AlN, lithium substituting for aluminum neighboring lithium substituting for aluminum, ground-state configuration in each charge state; HSE06 (remark: the pair may not be bound; not checked against measurements); lowest principal value of the elastic dipole (positive if it expands the crystal) (charge -2, Fermi level at the valence band top): -4.5 eV; middle principal value of the elastic dipole (positive if it expands the crystal) (charge -2, Fermi level at the valence band top): 17.6 eV; highest principal value of the elastic dipole (positive if it expands the crystal) (charge -2, Fermi level at the valence band top): 20.7 eV